DFT results

| formula | space group | system | method | remark | result |
|---|---|---|---|---|---|
| low-density amorphous InGaZnO4 (4.75 g/cm³) | - | O atom (bonded to 2 In and 2 Zn; 3.61 Å from the defect) at an O vacancy holding two H (charge +2; as one H on metal and a hydroxyl; the missing O was bonded to 2 In, 1 Ga and 1 Zn; nearest metals Zn at 2.0 Å, Ga at 2.1 Å, In at 2.6 Å, In at 2.7 Å and Ga at 3.3 Å) | DFT-r2SCAN | such values missed their lab check; a learned potential made the glass | ¹⁷O quadrupole coupling C_Q (eQV_zz/h) 1.96 MHz; asymmetry ηQ of the quadrupole coupling tensor 0.67 |
| elementary step CH3NC* + O* → CH2NC* + OH* on Co(0001) | - | - | harmonic transition-state theory on r2SCAN+rVV10//rev-vdW-DF2 | the same calculation in rev-vdW-DF2 missed its lab check on barriers | log10(kf/s⁻¹) at 200 °C, per site at unit coverages 1.0; log10(kf/s⁻¹) at 300 °C, per site at unit coverages 2.8; log10(kf/s⁻¹) at 400 °C, per site at unit coverages 4.1; log10(k_rev/s⁻¹) at 300 °C, per site at unit coverages 8.3 |
| Nb4CuSi | P4/mcc | r2SCAN structure | r2SCAN + SOC | - | ballistic conductance per unit area across the (001) plane 0.663 ×10¹⁵ S/m²; ballistic conductance per unit area across the (100) plane 0.402 ×10¹⁵ S/m²; ballistic conductance per unit area across the (110) plane 0.417 ×10¹⁵ S/m²; ballistic conductance per unit area across the (101) plane 0.604 ×10¹⁵ S/m²; ballistic conductance per unit area across the (111) plane 0.572 ×10¹⁵ S/m² |
| the gas-phase reaction InEt2(hmds) + H2O → InEt2(OH) + SiMe3(NHSiMe3) | - | hmds: bis(trimethylsilyl)amido | transition-state theory on ωB97M(2)//PBE0-D3(BJ) | not checked against measurements; the saddle lies below the separated products; the reactants first form a complex; the barrier from the reactants' complex may be much higher | common logarithm of the pseudo-unimolecular rate constant in s⁻¹ at 200 °C with the co-reactant at 100 Pa 3.9; common logarithm of the pseudo-unimolecular rate constant in s⁻¹ at 300 °C with the co-reactant at 100 Pa 3.6; common logarithm of the pseudo-unimolecular rate constant in s⁻¹ at 400 °C with the co-reactant at 100 Pa 3.4 |
| antiparallel-stacked heterobilayer of SnS2 atop GaSe with the stacking sequence AbbA AcB | - | sites lettered from the bottom, anions in capitals, strained to a common lattice | optB86b-vdW | not checked against measurements; sensitive to the choice of valence shells | total energy relative to the AbbA BaC-stacked bilayer 76.06 meV per unit cell; vertical distance between the nearest atomic planes of adjacent layers 3.764 Å |
| Al atom at the [1-100]-axis symmetric tilt grain boundary on the (11-21) plane of hcp Ru | - | substituting on the most open Ru site, one solute atom per 0.84 nm² | DFT-r2SCAN | this method missed its lab check | solute segregation energy, referenced to a substitutional site in bulk Ru (negative values favour segregation) -0.54 eV |
| clean W(110) surface | - | reaction Hf(NMe2)4 → Hf(NMe2)3* + NMe2* (Hf(NMe2)4 = tetrakis(dimethylamido)hafnium) at a full inhibitor layer of pyridine (bound by pyridine → C5H4N* + ½ H2; 4.7 per nm²), 1.48 nm² cell | rev-vdW-DF2//r2SCAN+rVV10 | not checked against measurements; the inhibitors move aside, over an unknown barrier | E(adsorbed products) − E(separated reactants) 1.67 eV |
| Ni-terminated δ-Ni2Si(100) with Ge substituted for one Ni atom 4.4 Å below the surface | - | axes b < a < c | BEEF-vdW on rescaled rev-vdW-DF2 geometries | the same calculation in rev-vdW-DF2 missed its lab check on pure metals; the clean slab may be magnetic | Ge_Ni defect formation energy (μ_Ge from solid Ge, μ_Ni from ferromagnetic bulk Ni) 2.28 eV |
| adsorbate-free GaN(10-10) | - | etch step *NH + HF(g) → F (on 1 Ga) + *NH-H (HF splitting its H-F bond; once the site has reacted with 1 HF), 0.99 nm² cell | rev-vdW-DF2//r2SCAN+rVV10 | not checked against measurements | reactant adsorption energy (negative if bound) -1.09 eV; relative energy of the product (separated reactants = 0) -1.23 eV |
| decomposition of HCN* into CN* and H* over Si/Ti-terminated TiSi2(131) in the C54 phase (lattice constants ordered a < b < c) | - | - | optB88-vdW//rev-vdW-DF2 | not checked against measurements; the surface itself rearranges | ΔE of reaction with adsorbates at infinite separation 0.24 eV |
| CsCu4Se3 | P4/mmm | r2SCAN structure | r2SCAN + SOC | - | ρ₀λ product along a (constant mean free path approximation) 24.4 ×10⁻¹⁶ Ω m²; c-axis ρ₀λ figure of merit in the constant-mean-free-path approximation 148 ×10⁻¹⁶ Ω m²; ρλ product (constant mean free path, from the direction-averaged conductivity) 33.8 ×10⁻¹⁶ Ω m² |
| amorphous InGaO_x (In/Ga = 1/2) | - | In atom (neighbours O at 2.09, 2.09 and 2.28 Å; nearest metal Ga at 3.04 Å; 2.22 Å from the defect) with the most spin in its sphere at an O vacancy holding one H (charge 0; as H on metal; the missing O was bonded to 2 In and 1 Ga; nearest metals Ga at 1.8 Å, In at 2.2 Å, In at 2.3 Å, Ga at 3.0 Å and Ga at 3.4 Å) | DFT-r2SCAN | a learned potential made the glass; this form is never the stable one in HSE06 | s contribution to the local spin moment in the PAW sphere 0.236 electrons; α minus β p-electron population in the atom's PAW sphere 0.098 electrons; d-projected spin population within the atomic PAW sphere -0.002 electrons |
| Mg2Cu | Fddd | with a the shortest axis and c the longest | r2SCAN + Boltzmann transport | this method missed its lab check | a-axis phonon-limited resistivity at 673 K 12.9 μΩ·cm; ρb(673 K), phonon-limited 15.9 μΩ·cm; c-axis phonon-limited resistivity at 673 K 17.6 μΩ·cm; directionally averaged electron-phonon resistivity at 673 K 15.2 μΩ·cm |
| substitutional Zn on an Al site near the amorphous Al2O3/amorphous InGaZn4O7 interface | - | 5.2 Å into the amorphous Al2O3 from interface 1, at a site bonded to 4 O | DFT-HSE06 | one site in one model; this method missed its lab check | U_eff (q = 0) -0.18 eV |
| gas-phase DEA reaction V(O)H + e⁻ → VH + O⁻ | - | - | CCSD(T)//ωB97X-D3(BJ) | not checked against measurements; some of this molecule's thresholds have a large triples correction | thermodynamic threshold energy at 0 K 5.26 eV |
| short-circuited W(110)/Pca2_1-Hf0.5Zr0.5O2(001)/W(110) heterostructure | - | 8 cation planes thick, ordered alloy, bcc W strained to fit the film, abrupt single-domain model, polarization counted from cubic fluorite, with 1/2 N added for each outermost cation at its top interface, polarized away from the top interface | r2SCAN+rVV10 | not checked against measurements | change in conduction band offset at the top electrode relative to the stoichiometric interface 0.17 eV |
| isolated Mn⁰–In⁰ atom pair | - | lowest electronic state found, relative to the separate atoms | scalar-relativistic PBE0 | not checked against measurements | V(r = 0.3 Å) 7869.5 eV; V(r = 0.35 Å) 5297.3 eV; V(r = 0.4 Å) 3697.7 eV; V(r = 0.45 Å) 2670.0 eV; V(r = 0.5 Å) 1968.6 eV; V(r = 0.6 Å) 1055.8 eV |
| Nd-doped wurtzite AlN with Nd on 25% of cation sites | - | stress-free, one quasi-random Al36Nd12N48 cell | r2SCAN+rVV10 | - | V per cation 24.69 Å3; unit-cell c/a ratio 1.587; mean internal coordinate u 0.3853 |
| amorphous GaZnO_x (Ga/Zn = 1/1) | - | Zn atom (bonded to 5 O; to 4 O without the defect; 2.44 Å from the defect) at interstitial H (charge -1; as a hydroxyl; nearest metals Ga at 2.2 Å, Ga at 2.4 Å, Zn at 2.4 Å, Zn at 2.6 Å and Zn at 2.7 Å) | HSE06 on r2SCAN geometries | such values missed their lab check; a learned potential made the glass; metals trap two of the electrons, and in HSE06 such forms are almost never as stable as charge +1; includes a lasting rearrangement of the glass | ⁶⁷Zn quadrupolar coupling constant C_Q 18.7 MHz |
| isolated Y⁰–In⁰ atom pair | - | lowest electronic state found, relative to the separate atoms | scalar-relativistic r2SCAN | not checked against measurements | V(r = 0.7 Å) 959.2 eV; V(r = 0.8 Å) 574.7 eV; V(r = 0.9 Å) 351.9 eV; V(r = 1 Å) 223.9 eV; V(r = 1.1 Å) 147.4 eV; V(r = 1.2 Å) 99.41 eV |
| alpha-Al2O3 | - | Ru_i, net spin 0 μB at charge +2 and 1 μB at charge +1 | DD-r2SCAN | the carrier changes its orbital on the way; from an extrapolated curve; such barriers missed their lab check, and real ones can be far lower | classical e⁻ capture barrier (CCD curve crossing, q_initial = +2) 0.54 eV |
| cyclo[CH(O)CHCHCHCH](ads) → CHCHCHCHCHO(ads) on Mo(110) | - | - | harmonic transition-state theory on RPBE//rev-vdW-DF2 | - | log10 k_fwd (s⁻¹) at 200 °C 5.5; log10 k_fwd (s⁻¹) at 300 °C 6.8; log10 k_fwd (s⁻¹) at 400 °C 7.8; 300 °C reverse rate constant, log10(k/s⁻¹) 3.0 |
| OH-terminated amorphous HfO2 (6.7 OH nm⁻²) | - | reaction [C4H9O3P]H* + HfI4 → [C4H9O3P]HfI3* + HI at a full inhibitor layer of butylphosphonic acid (bound by BuPO3H2 + OH* → PC4H10O3* + H2O; 3.3 per nm²), less one molecule per cell,, 1.19 nm² cell, gas at 10 Pa | transition-state theory on r2SCAN+rVV10 | not checked against measurements; one patch of a glass that a learned potential made; with estimated vibrations | Arrhenius activation energy at 250 °C, relative to the adsorbed state 0.90 eV; log10 of the pre-exponential factor for the reaction from the adsorbed state in s⁻¹ at 250 °C 13.1; log10 of the first-order rate constant for reaction of the adsorbed species, in s⁻¹, at 250 °C 4.5; log10 of the reverse rate constant in s⁻¹ at 250 °C 0.0; Ea for desorption of the gaseous product (Arrhenius, 250 °C) 0.67 eV; log10 of the prefactor of desorption of the gaseous product in s⁻¹ at 250 °C 14.7 |
| slab model of the orthorhombic Pca21 ZrO2 (111) surface (free-standing, 5 cation layers) | - | polar axis c, with 3 H2O taken up on each face per 46 Å² cell | one-shot HSE06 on r2SCAN+rVV10 orbitals and geometries | not checked against measurements; includes the effect of the field from its faces' net charge | surface excess energy per unit area relative to the parent crystal and gaseous H2O at 0 K, averaged over both sides 0.094 J/m²; relative energy ΔE taking the bulk m-phase (P21/c) and isolated H2O at 0 K as zero 89.3 meV per cation |
| Rh(cod)Cp adsorbed on Rh(111) precovered with 5.7 NH per nm² | - | 1.57 nm² cell, cod: 1,5-cyclooctadiene | r2SCAN+rVV10//rev-vdW-DF2 | the same calculation in rev-vdW-DF2 missed its lab check on clean surfaces; the slab's lower magnetic state isn't used; it binds differently on the clean surface | ΔΔE_ads vs. clean surface (positive = weaker binding) 0.65 eV |
| CaCu2P2 | I4/mmm | r2SCAN structure | DFT-r2SCAN | - | ballistic conductance per unit area across the (001) plane 0.268 ×10¹⁵ S/m²; ballistic conductance per unit area across the (100) plane 0.234 ×10¹⁵ S/m²; ballistic conductance per unit area across the (110) plane 0.238 ×10¹⁵ S/m²; ballistic conductance per unit area across the (101) plane 0.241 ×10¹⁵ S/m²; ballistic conductance per unit area across the (111) plane 0.244 ×10¹⁵ S/m² |
| SiC | P63mc | single Shockley stacking fault (4,2) on (0001), 6H polytype, Zhdanov numbers counted towards the Si face, with 10×10²⁰ free electrons per cm³ | LDA on r2SCAN geometries | not checked against measurements | fault energy per unit area -22.9 mJ/m² |
| Mo((CH3)3CN)2(N(CH3)2)2 adsorbed on Si-terminated Mo5Si3(110) | - | - | r2SCAN+rVV10//rev-vdW-DF2 | the same calculation in rev-vdW-DF2 missed its lab check on binding energies; some starts fell apart, so it may be short-lived | harmonic Gibbs free energy of adsorption at 10 Pa and 200 °C -0.70 eV; harmonic Gibbs free energy of adsorption at 10 Pa and 300 °C -0.32 eV; harmonic Gibbs free energy of adsorption at 10 Pa and 400 °C 0.06 eV |
| m-phase HfO2(001) contacted on both sides by TaC(001) | - | C atom (bonded to 6 Ta at 2.21 to 2.27 Å; 4.4 Å into the electrode from the electrode's outer plane) in a stack | DFT-r2SCAN | one small model of the interface | ground-state net Bader charge on the carbon atom -1.99 e |
| gaseous AlMe(dmae) | - | name: (2-dimethylaminoethoxo)(methyl)aluminium | B2GP-PLYP-D3(BJ)//ωB97X-D3(BJ) | not checked against measurements | vertical ionization energy 5.96 eV; adiabatic ionization energy 4.81 eV; electron affinity at the fixed neutral geometry -0.10 eV; adiabatic electron affinity (EA_a) 0.26 eV; VDE of the anion 0.64 eV |
| amorphous SiO2 (4.1 OH/nm²) | - | etch step (*O)2SiF(OH) + H2O(g) → (*O)SiF(OH)2 + *OH (H2O breaking the Si-O back bond), at a site where one Si atom starts bonded to F at 1.59, O at 1.59, O at 1.61, O at 1.63 Å, 1.45 nm² cell | HSE06-D3(BJ)//r2SCAN+rVV10 | not checked against measurements; one patch of a glass that a learned potential made; one site of one small amorphous model; the reference surface relaxed to a lower form; the surface is metastable, as it has a lower form | adsorption energy before reaction (negative if bound) -0.72 eV; energy of reaction, separated reactants to product -0.05 eV; ΔE (separated reactants → product, best site) -0.47 eV |
| threefold-coordinated Si with two O and one Si neighbours and an unpaired dangling bond, near the SiO2/Si(110) interface | - | 1.4 Å into the amorphous SiO2 from interface 1, total charge 0, reaction: Si-H → bare Si + H on a nearby anion | RPBE | one path at one site in one model; the same calculation in HSE06 missed its lab check | ETS − EIS 3.13 eV; back-reaction barrier, Eb,rev 0.85 eV; EFS − EIS 2.27 eV |